DFT results

formula	theory	change of vacuum level on adding the sheet [eV]
monolayer PdSe2 on Cd(10-10)	r²SCAN+rVV10	0.420